Simulation summary

| crystal | symmetry | system | method | remark | result |
|---|---|---|---|---|---|
| P-on-Si substitution at the tetragonal-MoSi₂(110)/Ti(0001) coincidence interface | - | solute coverage 1 atom per 0.71 nm², 4:9 coincidence cell, 0.1° rotation, Ti strained 2.8% and 2.5% | r2SCAN | not checked against measurements; an idealized interface, with no sites tried inside the Ti; a lower structure may exist; a lower, rearranged form isn't counted | lowest segregation energy, referenced to a substitutional site in bulk MoSi₂ (negative values favour segregation) -0.84 eV |
| Hf(NH₃)Br₂ on Hf/N-terminated HfN(100) | - | - | rev-vdW-DF2 | - | shortest Hf–N bond length between adsorbate and surface 2.16 Å; shortest Hf(adsorbate)–Hf(surface) bond length 3.11 Å; shortest Br–Hf bond length between adsorbate and surface 2.78 Å; hafnium–bromine bond length in the adsorbate 2.66 Å; hafnium–nitrogen bond length in the adsorbate 2.40 Å; r_max(N–H), adsorbate-internal bonds 1.03 Å |
| 4H-SiC | P63mc | Be on Si's site, 4H polytype, charge -2, on the Si site with 4 C at 1.89 to 1.90 Å, atom: C with 3 Si at 1.83 to 1.84 Å and 1 Be at 1.90 Å, 1.9 Å from the defect | r2SCAN | - | ground-state q_Bader(C) -2.75 e; change in C Bader charge relative to the perfect crystal -0.02 e |
| amorphous Al3O3N | - | reaction Al-O + NH3 → Al-NH2 + H-O of one molecule with one Al-O bond, lowest found in a search over such bonds | r²SCAN on r²SCAN+rVV10 geometries | barely checked against measurements; a learned potential made the glass; probably about 0.2 eV too low, to judge by coupled cluster on molecules; the search is unsure in glasses with a metal; the attacked bond doesn't fully break; a higher saddle may lie on the way | energy of the transition state with respect to the separated reactants (free molecule and glass) 1.28 eV |
| the reactant complex of the gas-phase ligand exchange RhH2Cl + SiH4 → RhH3 + SiH3Cl | - | singlet | ωB97X-D3(BJ) | - | scissile Rh–Cl bond distance 2.24 Å; MBO(Rh–Cl) for the bond broken during the reaction 0.89; scissile Si–H bond distance 1.70 Å; MBO(Si–H) for the bond broken during the reaction 0.43; r_Rh–H (bond formed during the reaction) 1.62 Å; Rh-H Mayer bond order (bond formed by the reaction) 0.51 |
| C | Fd-3m | Hg on C's site, charge -1, spin 1/2, about C3v symmetry, nucleus: C with 4 C at 1.49 to 1.57 Å, 1.49 Å from the atom with the most spin, mean of 3 alike | r²SCAN on HSE06 geometries | - | N↑ − N↓ in the atom's Voronoi cell -0.005 electrons |
| reactant complex of the gas-phase protolysis Ni(tmeda)Cl2 + HN(CH3)2 → Ni(N(CH3)2)(tmeda)Cl + HCl | - | triplet; tmeda: tetramethylethylenediamine | PBE0-D3(BJ)//ωB97X-D3(BJ) (ωB97X-V for some structures) | not checked against measurements | relative enthalpy ΔH at 298 K (isolated reactants taken as zero) -73.4 kJ/mol |
| amorphous In-Zn oxide (In:Zn = 5:1) | - | In atom (bonded to 5 O; 3.46 Å from the defect) at interstitial H (charge -1; as a hydroxyl; nearest metals In at 2.4 Å, In at 2.7 Å, In at 2.8 Å, In at 2.8 Å and Zn at 3.2 Å) | LAK on r²SCAN geometries | such values missed their lab check, which had only other elements; a learned potential made the glass; it may ionize in a larger cell; metals trap two of the electrons, and in HSE06 such forms are almost never as stable as charge +1; includes a lasting rearrangement of the glass; the sign means little, as η is near 1 | ¹¹⁵In quadrupolar coupling constant C_Q -101 MHz |
| amorphous gallium-zinc oxide (5:1 Ga:Zn) | - | O atom (bonded to 2 Ga and 1 Zn; 3.86 Å from the defect) at an O vacancy with one H 3.9 Å away (charge +1; as H on metal; the missing O was bonded to 3 Ga; the metals nearest to the vacant site are Ga at 1.8 Å, Ga at 2.1 Å, Ga at 2.4 Å, Ga at 2.9 Å and Ga at 3.2 Å) | r2SCAN | such values missed their lab check; a learned potential made the glass; the sign means little, as η is near 1 | ¹⁷O quadrupolar coupling constant C_Q -5.14 MHz; quadrupole asymmetry parameter η 0.98 |
| W diffusion along the (10-11)[1-210] symmetric tilt grain boundary in hcp Ru | - | - | r2SCAN | this method missed its lab check | energy penalty for substitutional occupancy by W relative to its most stable state there 0.00 eV; relative energy of the substitutional W–vacancy pair on Ru sites, referenced to the most stable W state there 2.00 eV |
| the gas-phase addition MoO2Cl2 + SiCl(CH3)3 → MoO(Si(CH3)3(O))Cl3 | - | - | ωB97X-D3(BJ) | - | Hirshfeld charge of the molybdenum atom in the product 0.88 e; Hirshfeld charge of the silicon atom in the product 0.44 e |
| Si₄O₅N₂ (amorphous) | - | reaction Si-N + HBr → Si-Br + H-N of one molecule with one Si-N bond, lowest of all such bonds tested | PBE0-D3(BJ) on r²SCAN+rVV10 geometries | barely checked against measurements; a learned potential made the glass; probably about 0.2 eV too low, to judge by coupled cluster on molecules; the attacked bond doesn't fully break | energy of the transition state with respect to the separated reactants (free molecule and glass) -0.27 eV |